AlAs, chromium substituting for aluminum (Cr_Al), q = -1, spin state 2S = 4 by HSE06 (remark: from a small supercell, whose images affect the defect strongly; the force constants are rough) => minimum principal value of the onsite force-constant tensor Φii of the chromium atom 6.5 eV/Å², intermediate principal value of the onsite force-constant tensor Φii of the chromium atom 8.8 eV/Å², on-site IFC of Cr (stiffest axis) 9.2 eV/Å²